Calculated properties

* AlN (aluminium nitride) in F-43m, cubic, under [110] uniaxial tensile stress: HSE06 on r2SCAN geometries (remark: the same calculation in r2SCAN missed its lab check) ideal tensile strength (estimated at r2SCAN's peak strain) 31.2 GPa
* amorphous In-Zn-O with In:Zn = 5:1, O atom (bonded to 4 In; 3.47 Å from the defect) at an O vacancy holding one H (charge +1; as H on metal; the missing O was bonded to 2 In and 1 Zn; nearest metals Zn at 1.9 Å, In at 2.2 Å, In at 2.5 Å, Zn at 3.2 Å and In at 3.2 Å): LAK on r2SCAN geometries (remark: such values missed their lab check; a learned potential made the glass) quadrupole coupling C_Q of ¹⁷O 3.33 MHz
* HfZrO4 (hafnium zirconate) in Pc, monoclinic, Ti_Hf center, spin magnetic moments of 1 and 2 μB in charge states -1 and -2, respectively: HISS (remark: such values missed their lab check) relaxation energy (charge -1, from the geometry of charge -2) 1.08 eV, Huang Rhys factor (charge -1, from the geometry of charge -2) 17, effective phonon energy (charge -1, along the -1/-2 configuration coordinate) 57 meV, relaxation energy (charge -2, from the geometry of charge -1) 1.03 eV, Huang Rhys factor (charge -2, from the geometry of charge -1) 18, effective phonon energy (charge -2, along the -1/-2 configuration coordinate) 53 meV
* gaseous Fe(CO)(NO)2, name: carbonyldinitrosyliron: binary-encounter-Bethe (BEB) theory on G0W0 levels//ωB97X-D3(BJ) (remark: not checked against measurements; spin-contaminated) total electron-impact ionization cross section at 10 eV 0.293 Å², total electron-impact ionization cross section at 12 eV 0.866 Å², total electron-impact ionization cross section at 15 eV 1.73 Å², total electron-impact ionization cross section at 20 eV 3.80 Å², total electron-impact ionization cross section at 30 eV 7.63 Å², total electron-impact ionization cross section at 50 eV 11.4 Å²
* rock-salt magnesium monoxide, Os_Mg center, spin magnetic moments of 1 and 0 μB in charge states +1 and 0, respectively: HISS (remark: such values missed their lab check) vertical emission energy if radiative (electron capture at charge +1) 2.33 eV, vertical photoionization energy (electron release from charge 0) 4.84 eV, vertical emission energy if radiative (hole capture at charge 0) 2.97 eV, vertical photoionization energy (hole release from charge +1) 5.48 eV
* gaseous AsO2F, name: fluorodioxoarsenic: G0W0@ωB97X-D3(BJ)//ωB97X-D3(BJ) binding energy of occupied level 1 (counted from the highest, with levels of like energy grouped) 12.9 eV, binding energy of occupied level 2 (counted from the highest, with levels of like energy grouped) 13.6 eV, binding energy of occupied level 3 (counted from the highest, with levels of like energy grouped) 14.6 eV, binding energy of occupied level 4 (counted from the highest, with levels of like energy grouped) 15.0 eV, binding energy of occupied level 5 (counted from the highest, with levels of like energy grouped) 17.2 eV, binding energy of occupied level 6 (counted from the highest, with levels of like energy grouped) 17.4 eV
* bare Si(100) p(2×2) surface with tilted dimers, I atom (bonded to Ti, and to Si of the surface; one of 3 alike) of intact adsorbed TiI4, surface coverage 0.85 nm⁻²: PBEsol ΔSCF on r2SCAN+rVV10 geometries (remark: not checked against measurements; at best metastable, as a reacted form is lower; less sure, as electrons probably drifted into a level that the hole pulls down) core-level I 3d5/2 binding-energy shift (relative to I bonded to Ti in gaseous titanium tetraiodide) -1.06 eV
* zircon-type hafnium(IV) silicate, La_Hf-P_Si complex, charge -1, spin 1/2, about C1 symmetry, nucleus: Hf with 8 O at 2.11 to 2.27 Å, 3.68 Å from the atom with the most spin: HSE (remark: this charge is never the stable one; the isotropic part lacks core polarization) principal ¹⁷⁷Hf hyperfine value (smallest in size) 6.09 MHz, principal ¹⁷⁷Hf hyperfine value (middle in size) 6.27 MHz, principal ¹⁷⁷Hf hyperfine value (largest in size) 7.74 MHz